DFT results

We ran PET-OMat-S (machine-learned potential) on Sr₂PdGa₃ (#187) and found that its bulk modulus K is 39 GPa. When ZrMo₅ (#65) is calculated with GGA-PBEsol, the bulk modulus K is 237 GPa. We ran GGA-PBEsol on Cd₂AgInS₄ (#8) and found that its bulk modulus K is 60 GPa. When Cd₂Zn₃S₃Te₂ (#8) is calculated with PET-OMat-S (machine-learned potential), the bulk modulus K is 50 GPa.